LuCo (space group P21/m) by PBEsol+DMFT => maximum PM-phase persistent d-shell moment 0.230 μ_B, highest instantaneous on-site magnetic moment of the d electrons 1.442 μ_B, quasiparticle mass enhancement factor m*/m_b 1.408
InAl2P3 (space group P3m1), under an applied pressure of 1 GPa by WC => theoretical VBM–CBM gap 1.13 eV
ScIn2GaN4 (space group C2/m) by PBEsol (remark: without LO-TO splitting) => ω_max(Γ) 596 cm-1
InAlAsSb (space group Pmm2) by AM05 => mean atomic volume 28.6 Å³ per atom